First-principles data

We ran hybrid DFT (HSE06) on substitutional B on the C site (B(C)) (site 3 of 4) in 8H-CSi (doped with 12.5% boron) (remark: doubtful) and found that its net spin moment of the cell is 0.222 μB and its largest spin moment on one atom is 0.091 μB.
We ran DFT-PBEsol on substitutional C on the N site (C(N)) (site 1 of 2) in beta-N4Sn3 (doped with 6.25% carbon) and found that its net spin moment of the cell is 1 μB and its largest spin moment on one atom is 0.371 μB.
We ran DFT-PBE on substitutional N on the O site (N(O)) (site 4 of 4) in ordered Hf0.5Zr0.5O2 (Pc, no. 7) (1-in-16 replacement) and found that its net spin moment of the cell is 1 μB and its largest spin moment on one atom is 0.836 μB.
We ran DFT-PBE on a neutral Na interstitial in KNa4Cl5 (C2/m) (30-atom cell) (remark: doubtful: it relaxed to a cell whose proportions differ from the given one's by over 8%) and found that its net spin moment of the cell is 0.556 μB and its largest spin moment on one atom is 0.017 μB.
When Cu substituting for Cd in CdSiN2 (R3m) (1 in 7) is calculated with DFT (LDA), the net spin moment of the cell is 1.074 μB and the largest spin moment on one atom is 0.337 μB.
When Mn substituting for Co (site 2 of 3) in Li4Co3OF8 (Cm) (1 in 9) is calculated with DFT (r2SCAN), the net spin moment of the cell is 27 μB.
When Sb substituting for Se (site 2 of 2) in Sr2SeS (P4/nmm) (25% Sb) is calculated with DFT-PBEsol (remark: doubtful), the net spin moment of the cell is 0.441 μB and the largest spin moment on one atom is 0.130 μB.
We ran r²SCAN+rVV10 on substitutional Ge on the Ga site (Ge(Ga)) (next to 1 In and 3 Se) in Ga2In2SSe3 (P3m1, no. 156) ((0001) biaxial strain ε_∥ = +1% (ordered-cell indexing), 1 of 8 sublattice sites) (remark: doubtful: the moment doesn't fit the electron count, so bands are partly filled on this k-mesh) and found that its net spin moment of the cell is 0.700 μB and its largest spin moment on one atom is 0.109 μB.
We ran PBE+D3(BJ) on substitutional vanadium on the Sn site in HfSe4Sn (P-3m1, no. 164) (1-in-4 replacement) (remark: doubtful) and found that its net spin moment of the cell is 0.965 μB.
When a neutral vacancy on the As sublattice (V(As)) (site 2 of 3) in Al2As3In4Sb3 (P1, no. 1) (supercell of 24 atoms) is calculated with DFT-PBE (remark: doubtful), the net spin moment of the cell is 0.085 μB and the largest spin moment on one atom is 0.005 μB.
We ran LAK on Ba substituting for K (9-fold site) in K4HgP2 (R-3m) (under +0.8% of biaxial strain in the (0001) plane, 25% Ba) (remark: doubtful: the moment doesn't fit the electron count, so bands are partly filled on this k-mesh) and found that its net spin moment of the cell is 0.761 μB and its largest spin moment on one atom is 0.055 μB.
We ran PBE+D3(BJ) on substitutional Sb on the Mo site (Sb(Mo)) in ordered W0.5Mo0.5S2 (P-6m2, no. 187) (biaxial ε_∥ = +2.25% on (0001), 25% Sb) (remark: doubtful) and found that its net spin moment of the cell is 0.231 μB and its largest spin moment on one atom is 0.039 μB.
We ran DFT-PBE on substitutional C on the N site (C(N)) (4-fold site) in N2O3Zr3 (Cmc2_1, no. 36) (doped with 25% carbon) and found that its net spin moment of the cell is 1 μB and its largest spin moment on one atom is 0.338 μB.
When the neutral Fe self-interstitial (Fe(i)) in FeNbSb half-Heusler (supercell of 24 atoms) is calculated with DFT-PBEsol (remark: doubtful: the moment doesn't fit the electron count, so bands are partly filled on this k-mesh), the net spin moment of the cell is 1.849 μB and the largest spin moment on one atom is 1.689 μB.
We ran PBE+D3(BJ) on substitutional Sb on the Te site (Sb(Te)) in Ga4SSe2Te (P3m1, no. 156) (1-in-4 replacement) (remark: doubtful: the moment doesn't fit the electron count, so bands are partly filled on this k-mesh) and found that its net spin moment of the cell is 0.556 μB and its largest spin moment on one atom is 0.099 μB.
We ran DFT (r2SCAN) on substitutional B on the Si site (B(Si)) in Mg2O6SiSn (R3, no. 146) (1-in-4 replacement) and found that its net spin moment of the cell is 1 μB and its largest spin moment on one atom is 0.231 μB.